First-principles data

With rev-vdW-DF2//r2SCAN+rVV10, we obtain for HCOOH on GaN(0001) with 75% of top Ga sites capped by OH and 25% by H2O (coverage 0.95 per nm², intact) (remark: not checked against measurements; the slab has an unscreened polarization field; the surface is metastable, as it has a lower form) a binding energy to the surface (negative if bound) of -0.74 eV. With r2SCAN+rVV10, we obtain for HNMe2 adsorbed on hydroxylated monoclinic ZrO2(-111), with 2.3 terminal OH, 2.3 bridging OH and 2.3 H2O per nm² (coverage 0.75 per nm², intact) a net charge of the adsorbed species by Bader partitioning of 0.07 e and a shift in the local vacuum level above the surface upon adsorption of -0.47 eV. Calculations on an Os dopant on an Al site in alpha-aluminum(III) oxide (charge 0, spin 1/2, about C3 symmetry, nucleus: Al with 6 O at 1.85 to 1.97 Å, 2.81 Å from the atom with the most spin, mean of 3 alike) with PBEsol on HSE06 geometries (remark: the isotropic part lacks core polarization) yield a ²⁷Al isotropic hyperfine coupling constant of 7.42 MHz and a ²⁷Al anisotropic hyperfine constant b (A∥ = a + 2b) of 0.72 MHz. Calculations on a Mn dopant on an Al site in YAl3N4 (space group Cm) (an ordered alloy, on the 2a site with 4 N neighbours at a mean 1.95 Å) with r2SCAN meta-GGA yield a d_min(Mn–N), q = -1 of 2.02 angstrom and a displacement of Mn from the lattice site in charge state -1 of 0.04 angstrom. With PBEsol ΔSCF on r2SCAN+rVV10 geometries, we obtain for a C atom (bonded to 2 H and C, and to O of the surface) of intact adsorbed C2H4 on hydroxylated wurtzite ZnO(0001) (5.6 bridging OH/nm²) (coverage 0.92 per nm²) (remark: the slab has an unscreened polarization field; the slab's own field lowers the top's lines by roughly 0.2 eV against the substrate's; a bond of the surface opens) a BE(C 1s) relative to E_vac of the surface prior to adsorption (single-line experimental calibration) of 289.45 eV. Calculations on Cu(acac) + NH3 → CuH(acac)(NH2) (oxidative addition, gas phase) (acac: acetylacetonate) with ωB97X-D3(BJ) yield a Hirshfeld charge q_Cu in reactant 1 of 0.41 e, a R_N–H (reacting bond in reactant 2) of 1.01 angstrom, a Mayer bond order in reactant 2 of the N–H bond involved in the reaction of 1.00 and a Hirshfeld (stockholder) charge of nitrogen in the second reactant of -0.33 e. Calculations on adsorbed CH3CH(CH3)NCHCNCH(CH3)CH3 on Co/Si-terminated CoSi2(110) with RPBE//rev-vdW-DF2 (remark: the same calculation in rev-vdW-DF2 missed its lab check) yield a formation energy taking CH4(g), NH3(g) and H2(g) as reference states of 9.05 eV. Calculations on the reaction RhCp(CO)2* → RhCp(CO)* + CO* on Rh(211) precovered with 11.2 H per nm² (1.78 nm² cell) with harmonic transition-state theory on r2SCAN+rVV10//rev-vdW-DF2 (remark: the same calculation in rev-vdW-DF2 missed its lab check on clean surfaces' barriers; an adsorbate's ring lies on the surface, and has nearly left its metal; the slab's lower magnetic state isn't used; may be too fast, as any rise to the separated fragments isn't counted) yield a log₁₀ of the forward rate constant k_f (s⁻¹) at 200 °C of 11.7, a log₁₀ of the forward rate constant k_f (s⁻¹) at 300 °C of 12.0 and a log₁₀ of the forward rate constant k_f (s⁻¹) at 400 °C of 12.2. With a collision-limit estimate on ωB97M(2)//PBE0-D3(BJ), we obtain for the gas-phase reaction AlMeCl2(NCMe) → AlMeCl2 + MeCN (NCMe: acetonitrile) (remark: not checked against measurements) a log10 of an upper bound on the high-pressure rate constant in s⁻¹ at 200 °C of 6.8, a log10 of an upper bound on the high-pressure rate constant in s⁻¹ at 300 °C of 8.7 and a log10 of an upper bound on the high-pressure rate constant in s⁻¹ at 400 °C of 10.0. Calculations on Pd_Cu in the outermost atomic layer of Cu(100) with rev-vdW-DF2 yield a height h of Pd above the top atoms of the bare surface of 0.15 angstrom, a Pd displacement from the ideal lattice site of 0.15 angstrom, a shortest Pd–Cu distance of 2.59 angstrom, a net Bader charge of Pd of -0.34 e and a largest atomic displacement in the host lattice of 0.05 angstrom. Calculations on C on O's site next to Zr on Hf's site in HfO2 (space group Pca21) (charge -1, spin 1/2, on the O site with 4 Hf at a mean 2.18 Å, about C1 symmetry, nucleus: Zr with 6 O at 2.05 to 2.29 Å and 1 C at 2.19 Å, part of the defect, 2.19 Å from the atom with the most spin) with DD-PBE0 on HSE06 geometries (remark: this charge is never the stable one; the electron may be partly the host's own) yield a quadrupolar coupling constant of ⁹¹Zr of -19.6 MHz and a spin density integrated over the atom's Voronoi cell of 0.069 electrons. With PBEsol ΔSCF on r2SCAN+rVV10 geometries, we obtain for a Cl atom (bonded to Mo) of intact adsorbed MoO2Cl2 on bare Si0.5Ge0.5(100), with buckled dimers (p(2×2)) (coverage 0.82 per nm²) (remark: its lab check passed, but had no case like this; one random arrangement of the alloy; at best metastable, as a reacted form is lower; less sure, as electrons probably drifted into a level that the hole pulls down) a BE(Cl 2p3/2) relative to E_vac of the surface prior to adsorption (single-line experimental calibration) of 203.37 eV. With r2SCAN meta-GGA, we obtain for a defect pair of an Al dopant on a Si site and an As dopant on a Si site in alpha-quartz silicon(IV) oxide (in its lowest form at each charge) (remark: not checked against measurements) a lowest principal value of the force dipole tensor at defect charge q = 0 (positive when it dilates the crystal) of -0.9 eV, an intermediate eigenvalue of the elastic dipole tensor in charge state 0 (positive for lattice expansion) of 1.5 eV and a largest principal value of the elastic dipole tensor in charge state 0 (positive for lattice expansion) of 3.0 eV. With r2SCAN meta-GGA, we obtain for an O atom (bonded to 1 In and 2 Ga at 1.86 to 2.10 Å) in amorphous In-Ga-O with In:Ga = 1:5 (defect-free, quenched sample 7) (remark: such values missed their lab check; a learned potential made the glass) a ¹⁷O quadrupole coupling constant (C_Q) of 4.58 MHz and an asymmetry parameter η of the electric field gradient tensor of 0.76. Calculations on an added Zr atom in a-Pd80Si20 (relaxed from the largest voids, mean over sites) with r2SCAN meta-GGA (remark: not checked against measurements; a learned potential made the glass; other atoms move most in some hops) yield an E_sol at the TS of the minimum-barrier hop (vs. bulk Zr) of -0.56 eV. Calculations on the ligand transfer F* + SiHCl3 → Cl* + SiHFCl2, which hands Cl to a top La atom (originally bonded to 9 F) on LaF3(0001) (1.33 nm² cell) with rev-vdW-DF2//r2SCAN+rVV10 (remark: not checked against measurements) yield a most strongly bound state energy found, relative to the isolated reactants of -1.12 eV. With transition-state theory on PBEsol with r2SCAN+rVV10's prefactor, we obtain for an isolated Ta adatom on Ru(0001) under 3% biaxial tensile strain (remark: not checked against measurements) a site-to-site jump frequency per path along the easiest direction at 25 °C of 8300 s⁻¹, a site-to-site jump frequency per path along the easiest direction at 100 °C of 400000 s⁻¹, a site-to-site jump frequency per path along the easiest direction at 250 °C of 3.4e+07 s⁻¹ and a site-to-site jump frequency per path along the easiest direction at 400 °C of 3.9e+08 s⁻¹. Calculations on an O atom (neighbours Zn at 1.95 Å (which has 3 O), Zn at 1.95 Å (4 O), In at 2.08 Å (5 O); 3.38 Å from the defect) at an O vacancy (charge 0; the missing O was bonded to 1 In, 1 Ga and 2 Zn; nearest metals In at 1.9 Å, Zn at 2.0 Å, Zn at 2.2 Å, Ga at 2.3 Å and Zn at 3.6 Å) in a-InGaZnO4 at a low density of 5.53 g/cm³ with r2SCAN with a full core hole (remark: such values missed their lab check; a learned potential made the glass) yield a ΔE_onset (O K-edge XAS, relative to the same atom without the defect) of -1.24 eV and an O K-edge XANES centroid shift (same atom, with defect minus without) of 0.00 eV. With HSE06 hybrid DFT, we obtain for a B dopant on a Te site in ordered Mg0.75Cd0.25Te (space group P-43m) (an ordered alloy) (remark: spin-orbit coupling matters here, and is left out; a charge may not be stable; the host's gap may be too narrow) a (3+/4+) level relative to the valence band maximum of 0.07 eV and a (3+/4+) level's depth below the conduction band minimum of 2.69 eV. Calculations on the gas-phase conversion of W(OH)Br4 to W(OH)2Br3 via protonolysis by H2O with release of HBr with PBE0-D3(BJ)//ωB97X-D3(BJ) (remark: the same calculation in ωB97M-V missed its lab check on transition metals' reaction enthalpies; strong spin-orbit coupling is left out) yield an enthalpy change of the reaction at 298 K of -0.8 kJ mol⁻¹. With r2SCAN+rVV10, we obtain for a Si adatom on bare InP(110) (remark: this method missed its lab check on barriers; the adatom is metastable, as it's lower once it enters or rearranges the surface) an activation energy for adatom hopping along the easiest direction of 0.442 eV. Calculations on interstitial H in amorphous In-Al-Zn oxide (In:Al:Zn = 3:1:2) (mean over sites) with HSE06 hybrid DFT (remark: a learned potential made the glass; not checked against measurements; in r2SCAN it would probably ionise first at some sites; a larger cell would probably lower r2SCAN's barrier at most sites) yield a lowest saddle-point energy relative to the metal-bound H state for a single hop to a hydroxyl, q = -1 of 1.15 eV. Calculations on an intermediate in the gas-phase exchange of ligands between WOCl4 and In(CH3)3 to give WO(CH3)Cl3 and In(CH3)2Cl (singlet, with both the old and the new bonds) with ωB97X-D3(BJ) yield a W–Cl separation for the bond that undergoes scission in the reaction of 2.47 angstrom, a W–Cl Mayer BO (bond cleaved in the reaction) of 0.67, an In–C separation for the bond that undergoes scission in the reaction of 2.30 angstrom, an In–C Mayer BO (bond cleaved in the reaction) of 0.53, a W-C bond distance (bond that forms during the reaction) of 2.52 angstrom and a Mayer bond order of the W–C bond formed in the reaction of 0.50. With G0W0@ωB97X-D3(BJ)//ωB97X-D3(BJ), we obtain for gaseous SnF(dmamp) (name: (1-dimethylamino-2-methyl-2-propoxo)fluorotin) (remark: not checked against measurements) a negative of the energy of occupied level 20 relative to vacuum, counted from the highest, degenerate levels grouped of 23.0 eV, a negative of the energy of occupied level 21 relative to vacuum, counted from the highest, degenerate levels grouped of 23.8 eV, a negative of the energy of occupied level 22 relative to vacuum, counted from the highest, degenerate levels grouped of 24.5 eV, a negative of the energy of occupied level 23 relative to vacuum, counted from the highest, degenerate levels grouped of 29.0 eV, a negative of the energy of occupied level 24 relative to vacuum, counted from the highest, degenerate levels grouped of 29.9 eV and a negative of the energy of occupied level 25 relative to vacuum, counted from the highest, degenerate levels grouped of 33.5 eV. With r2SCAN on r2SCAN+rVV10 geometries, we obtain for the reaction In-O + H2S → In-SH + H-O of one molecule with one In-O bond in In2O3 in non-crystalline form (at one 2.14 Å bond picked as typical, with the attacked In bonded to 6 O, and the leaving O to 3 In at angles of 100° and 118° to the bond) (remark: the same calculation in r2SCAN+rVV10 missed its lab check on reaction energies; a learned potential made the glass; other bonds change too; the search is unsure in glasses with a metal; the molecule falls apart with no barrier; the attacked bond doesn't fully break) an E(product) − E(empty glass) − E(free molecule) of 2.93 eV. Calculations on a threefold-coordinated Ge atom bonded to three Si atoms near the interface of strain-relaxed Si0.75Ge0.25(001) with SiO2 (0.5 Å into the Si0.75Ge0.25 from interface 2, total charge 0, reaction: Ge• + NH3 → Ge-NH2 + H) with r2SCAN meta-GGA (remark: one path at one site in one model; the bonds that change differ from those named; the released atom ends up bonded, not free; the products have a lower arrangement; not checked against measurements) yield a reverse energy barrier of 0.40 eV. Calculations on an O atom (neighbours Ga at 1.84 Å (which has 4 O), In at 2.11 Å (6 O), In at 2.14 Å (5 O); 2.73 Å from the defect) at an O vacancy (charge 0; the missing O was bonded to 1 In and 2 Ga; nearest metals In at 1.7 Å, Ga at 1.8 Å, Ga at 2.6 Å, Ga at 3.1 Å and In at 3.8 Å) in amorphous In-Ga-Zn-O (In:Ga:Zn = 3:2:1) with LAK on r2SCAN geometries (remark: such values missed their lab check; a learned potential made the glass; the sign means little, as η is near 1) yield a ¹⁷O quadrupole coupling constant (C_Q) of -3.40 MHz and an asymmetry parameter η of the electric field gradient tensor of 0.94. With LAK with a full core hole on r2SCAN geometries, we obtain for an O atom (neighbours Zn at 1.94 Å (which has 4 O), Zn at 2.05 Å (5 O), In at 2.18 Å (5 O), In at 2.24 Å (6 O)) in amorphous In-Zn-O with In:Zn = 1:2 (defect-free, quenched sample 5, 1 eV broadening, energy scale calibrated to ZnO's measured peak) (remark: such values missed their lab check; a learned potential made the glass) an O K-edge absorption onset at a cross section of 0.25 Mb of 531.77 eV, an intensity-weighted mean energy of the O K-edge absorption (528–548 eV) of 538.21 eV, an energy of the 1st of 3 peaks in the oxygen K-edge X-ray absorption spectrum of 534.0 eV, an absorption peak position E_peak at the O K edge (peak 2 of 3) of 538.1 eV and an O K-edge photoabsorption peak location (no. 3 of 3) of 543.9 eV. Calculations on the band of the bend of SiH bonded to three Si (4 modes per cell) beside the reacting site before the step SiH2Cl2(g) → SiHCl2* + H* (at two bonded surface atoms (bare Si and bare Si)) on (110)-oriented silicon with hydrogen surface termination outside the reaction site (1.3 nm² cell) with rev-vdW-DF2 yield an intensity-weighted ⟨ν̃_harm⟩ of 610 cm^-1. With r2SCAN-D4//rev-vdW-DF2, we obtain for solid La(C5HMe4)3 (C5HMe4 has SMILES Cc1c(C)c(C)[cH-]c1C) (molecular crystal, space group R-3, 2 formula units per primitive cell, hypothetical packing copied from the Ce analogue) (remark: the same calculation in rev-vdW-DF2 missed its lab check on differences between like compounds; melting and decomposition are ignored; this method overstates metal-organics' vapor pressures, on average over tenfold) a log₁₀(P_sat/Pa) at 25 °C of -5.5, a log₁₀(P_sat/Pa) at 200 °C of 2.9, a log₁₀(P_sat/Pa) at 250 °C of 4.2, a log₁₀(P_sat/Pa) at 300 °C of 5.3 and a solid–vapour equilibrium temperature at 1 Torr of 449 K. Calculations on SiH2Cl/ScSi(010) (Sc/Si-terminated, axis convention c < a < b) with rev-vdW-DF2 (remark: some starts fell apart, so it may be short-lived) yield a shortest bond between an Si atom of the adsorbate and an Si atom of the surface of 2.88 angstrom, a d(H_ads–Sc_surf), shortest of 2.07 angstrom, a d(Cl_ads–Sc_surf), shortest of 2.86 angstrom and a longest Si-H bond length in the adsorbate of 1.59 angstrom. Calculations on a defect pair of a B dopant on a Ga site and a Ga-on-As antisite in GaAs (gallium monoarsenide) (charge -1, spin 1/2, about Cs symmetry, nucleus: As with 4 Ga at 2.46 Å, 8.01 Å from the atom with the most spin, mean of 2 alike) with HSE06 hybrid DFT (remark: rough, as it's sensitive to the k-mesh) yield an eQV_zz/h at the ⁷⁵As nucleus of -7.66 MHz and a η_Q of 0.72.